First-principles data

CH3C(O)NCH2* + O* → CH3C(O)NCH* + OH* on Ru(10-15)
functional: r2SCAN+rVV10//rev-vdW-DF2
remark: the same calculation in rev-vdW-DF2 missed its lab check
reaction barrier referenced to the separately adsorbed reactants: 1.59 eV